When a substitutional B impurity at the Ga site complexed with a substitutional Ca impurity at the Ga site in hexagonal gallium(III) nitride (charge 0, spin 1/2, about Cs symmetry, nucleus: Ga with 4 N at 1.92 to 2.02 Å, 5.25 Å from the atom with the most spin, mean of 2 alike) is calculated with HSE06 hybrid DFT (remark: the isotropic part lacks core polarization), the ⁶⁹Ga isotropic hyperfine coupling is -8.48 MHz and the Ga-69 dipolar hyperfine constant A_dip (A∥ = A_iso + 2A_dip) is 0.68 MHz. We ran PBEsol on HSE06 geometries on a Ga monovacancy complexed with H in an interstitial position in zinc blende gallium(III) phosphide (charge -1, spin 1/2, about Cs symmetry, nucleus: Ga with 4 P at 2.34 to 2.39 Å, 5.83 Å from the atom with the most spin, mean of 2 alike) (remark: the isotropic part lacks core polarization) and found that its ⁶⁹Ga isotropic hyperfine coupling is 29.2 MHz and its Ga-69 dipolar hyperfine constant A_dip (A∥ = A_iso + 2A_dip) is 4.75 MHz. When a substitutional N impurity at the As site complexed with a substitutional Se impurity at the As site in zinc blende gallium(III) arsenide (charge 0, spin 1/2, about Cs symmetry, nucleus: Ga with 1 N at 2.06 Å and 3 As at 2.50 to 2.52 Å, 3.36 Å from the atom with the most spin, mean of 2 alike) is calculated with r2SCAN on HSE06 geometries (remark: this charge is never the stable one; the cell is far too small for this state; the isotropic part lacks core polarization; in a test radical the isotropic part was over 25% off the all-electron value), the ⁶⁹Ga isotropic hyperfine coupling is 467 MHz and the Ga-69 dipolar hyperfine constant A_dip (A∥ = A_iso + 2A_dip) is 3.19 MHz. We ran DD-PBE0 on HSE06 geometries on a substitutional Li impurity at the Zn site complexed with a substitutional Mg impurity at the Zn site in InGaZnO4 (indium gallium zinc oxide) in P2/m, No. 10 (Ga and Zn ordered in rows, charge 0, spin 1/2, about C1 symmetry, nucleus: Ga with 4 O at 1.84 to 1.88 Å, 2.65 Å from the atom with the most spin) (remark: the isotropic part lacks core polarization) and found that its ⁶⁹Ga isotropic hyperfine coupling is -32.2 MHz and its Ga-69 dipolar hyperfine constant A_dip (A∥ = A_iso + 2A_dip) is -0.32 MHz. When Re on Ga's site in β-Ga2O3 in C2/m (charge +2, spin 1, on the Ga site with 6 O at a mean 2.00 Å, about C1 symmetry, nucleus: Ga with 6 O at 1.90 to 2.12 Å, 3.13 Å from the atom with the most spin) is calculated with DD-PBE0 on HSE06 geometries (remark: the isotropic part lacks core polarization), the ⁶⁹Ga isotropic hyperfine coupling is 64.0 MHz and the Ga-69 dipolar hyperfine constant A_dip (A∥ = A_iso + 2A_dip) is 2.22 MHz.